First-principles data

1. RbLu(SeO4)2 in P-3: r2SCAN occupation n_4p per Se atom 1.4, occupied Se 4p band centre relative to the VBM -5.16 eV, occupation n_2p per O atom 4.9, occupied O 2p band centre relative to the VBM -1.94 eV
2. Ni3RhSe4 in P-43m: r2SCAN occupation n_3d per Ni atom 8.7, normalized first moment of the occupied Ni 3d projected density of states about EF -2.15 eV, occupation n_4d per Rh atom 8.1, normalized first moment of the occupied Rh 4d projected density of states about EF -3.61 eV, occupation n_4p per Se atom 4.4, normalized first moment of the occupied Se 4p projected density of states about EF -4.29 eV
3. Sc2MnRu5B2 in P4/mbm: r2SCAN occupation n_3d per Sc atom 1.8, normalized first moment of the occupied Sc 3d projected density of states about EF -2.20 eV, occupation n_3d per Mn atom 5.5, normalized first moment of the occupied Mn 3d projected density of states about EF -2.56 eV, occupation n_4d per Ru atom 7.3, normalized first moment of the occupied Ru 4d projected density of states about EF -2.48 eV
4. rubidium lead cerium sulfide (Rb2PbCeS4) in P2/m, No. 10: r2SCAN+rVV10 occupation n_4p per Rb atom 6.0, occupied Rb 4p band centre relative to the VBM -10.65 eV, occupation n_6s per Pb atom 1.9, occupied Pb 6s band centre relative to the VBM -6.36 eV, occupation n_6p per Pb atom 1.5, occupation n_5d per Ce atom 2.1
5. TaI2Br3 in Pmmn: r2SCAN+rVV10 occupation n_5d per Ta atom 3.5, occupation n_5p per I atom 5.1, occupied I 5p band centre relative to the VBM -1.45 eV, occupation n_4p per Br atom 5.3, occupied Br 4p band centre relative to the VBM -2.03 eV
6. cesium chromium oxide (Cs3CrO4) in C2, No. 5: r2SCAN+U occupation n_5p per Cs atom 5.9, occupied Cs 5p band centre relative to the VBM -9.57 eV, occupation n_3d per Cr atom 4.0, occupied Cr 3d band centre relative to the VBM -4.94 eV, occupation n_2p per O atom 5.0, occupied O 2p band centre relative to the VBM -3.86 eV
7. manganese gold gallium carbide (Mn4AuGaC2) in P-6m2, No. 187: r2SCAN occupation n_4p per Ga atom 2.4, normalized first moment of the occupied Ga 4p projected density of states about EF -3.97 eV, occupation n_2p per C atom 3.4, normalized first moment of the occupied C 2p projected density of states about EF -5.41 eV
8. C18H12O4S4 in P-1, No. 2: r2SCAN+rVV10 occupation n_3p per S atom 3.7, occupied S 3p band centre relative to the VBM -3.80 eV
9. V6Ga2N in I4/mmm: r2SCAN occupation n_3d per V atom 3.9, normalized first moment of the occupied V 3d projected density of states about EF -1.86 eV, occupation n_4s per Ga atom 1.2, normalized first moment of the occupied Ga 4s projected density of states about EF -7.45 eV, occupation n_4p per Ga atom 2.6, normalized first moment of the occupied Ga 4p projected density of states about EF -3.05 eV
10. rubidium silver mercury selenide (RbAgHgSe2) in C2/m, No. 12: r2SCAN+rVV10 occupation n_4p per Rb atom 6.0, occupied Rb 4p band centre relative to the VBM -11.38 eV, occupation n_4d per Ag atom 9.8, occupied Ag 4d band centre relative to the VBM -3.78 eV, occupation n_5d per Hg atom 9.9, occupied Hg 5d band centre relative to the VBM -7.18 eV
11. CaFeF5 in P21/c: r2SCAN+U occupation n_3d per Fe atom 5.5, occupied Fe 3d band centre relative to the VBM -5.11 eV, occupation n_2p per F atom 5.7, occupied F 2p band centre relative to the VBM -2.17 eV
12. rutile NiF2 in P42/mnm, No. 136: r2SCAN+U occupation n_3d per Ni atom 8.1, occupied Ni 3d band centre relative to the VBM -1.72 eV, occupation n_2p per F atom 5.7, occupied F 2p band centre relative to the VBM -3.36 eV
13. Ba-Cu-In-Ga compound Ba2CuIn4Ga3 in P-4m2, No. 115: r2SCAN occupation n_5p per In atom 2.3, normalized first moment of the occupied In 5p projected density of states about EF -2.90 eV, occupation n_4s per Ga atom 1.2, normalized first moment of the occupied Ga 4s projected density of states about EF -6.33 eV, occupation n_4p per Ga atom 2.4, normalized first moment of the occupied Ga 4p projected density of states about EF -2.80 eV
14. PbIn2CrF8 in P-1: r2SCAN+U occupation n_6s per Pb atom 1.9, occupied Pb 6s band centre relative to the VBM -6.32 eV, occupation n_6p per Pb atom 0.6, occupied Pb 6p band centre relative to the VBM -5.48 eV, occupation n_5s per In atom 0.8, occupied In 5s band centre relative to the VBM -4.49 eV
15. strontium lutetium iridium oxide (Sr3LuIrO6) in R-3c, No. 167: r2SCAN occupation n_5d per Lu atom 1.3, occupied Lu 5d band centre relative to the VBM -4.07 eV, occupation n_4f per Lu atom 14, occupied Lu 4f band centre relative to the VBM -3.26 eV, occupation n_5d per Ir atom 7.1, occupied Ir 5d band centre relative to the VBM -2.63 eV
16. C19H14Cl2N2O in P-1, No. 2: r2SCAN+rVV10 occupation n_2p per C atom 2.7, occupied C 2p band centre relative to the VBM -5.39 eV, occupation n_1s per H atom 0.6, occupied H 1s band centre relative to the VBM -6.57 eV, occupation n_2p per O atom 4.6, occupied O 2p band centre relative to the VBM -5.46 eV